When YbCo4P12 (space group Im-3) is calculated with r2SCAN meta-GGA (remark: the magnetic order is undecided), the largest atomic moment is 0.18 μB, the magnetisation is 0.05 T, the size of the spin polarisation at Fermi level is 18 % and the lead of parallel spins over the best other order is 2 meV per magnetic atom.
When Mn4Co8Sb3As (space group Pm-3m) is calculated with r2SCAN meta-GGA, the largest atomic moment is 3.67 μB, the magnetisation is 1.35 T, the size of the spin polarisation at Fermi level is 100 % and the lead of parallel spins over the best other order is 108 meV per magnetic atom.